| compound | symmetry | case | functional | remark | result |
|---|---|---|---|---|---|
| Co2Ga3 | P-3m1, trigonal | neutral Ga interstitial (Ga(i)), supercell size: 30 atoms | DFT-HSE06 | - | density of states within about 0.4 eV of the Fermi level 0.370 states/eV per atom |
| MoWIr2Rh6Ni6 | I-42m, tetragonal | - | DFT-PBEsol | - | density of states within about 0.4 eV of the Fermi level 1.377 states/eV per atom; spin polarisation near the Fermi level -2.44 %; largest spin moment on one atom 0.182 μB; energy of mixing from MoIrRh3Ni3 and WIrRh3Ni3 in the P-4m2 structure -0.198 meV/atom |
| SrMg4Ga2 | Cmmm | neutral Sr vacancy, 42-atom cell | optB88-vdW | - | density of states within about 0.4 eV of the Fermi level 0.456 states/eV per atom |
| La2Ni3P4 | P-4m2 | - | DFT (LDA) | - | density of states within about 0.4 eV of the Fermi level 0.410 states/eV per atom |
| TaW3S2Se6 | Pmm2 | - | OFR2 | - | density of states within about 0.4 eV of the Fermi level 0.321 states/eV per atom |
| VRh | P4/mmm | Ge substituting for Rh, 1 in 16 | DFT-HSE06 | - | density of states within about 0.4 eV of the Fermi level 0.673 states/eV per atom |
| delta-Pd2Al3 | P-3m1 | - | optB86b-vdW | - | density of states within about 0.4 eV of the Fermi level 0.245 states/eV per atom |
| TaSiC2 | P-4m2, tetragonal | - | DFT-r2SCAN | - | density of states within about 0.4 eV of the Fermi level 0.254 states/eV per atom |
| Co8Fe3Ru3Ni2 | Fmm2, orthorhombic | - | DFT-PBEsol | - | density of states within about 0.4 eV of the Fermi level 1.472 states/eV per atom; spin polarisation near the Fermi level -5.18 %; largest spin moment on one atom 2.482 μB |
| CaTcF6 | Fm-3m, cubic | - | rev-vdW-DF2 | doubtful: the average over energy may be far from the value at the Fermi level itself, and can even change the other way | density of states within about 0.4 eV of the Fermi level 1.028 states/eV per atom |
| Ba2SrMg | P4mm, tetragonal | neutral Ba vacancy (VBa) (12-fold site), supercell size: 32 atoms | DFT-r2SCAN | - | density of states within about 0.4 eV of the Fermi level 1.281 states/eV per atom |
| ZrTiGeSi3 | C2221 | neutral Zr vacancy, 36-atom cell | HSEsol | - | density of states within about 0.4 eV of the Fermi level 0.337 states/eV per atom |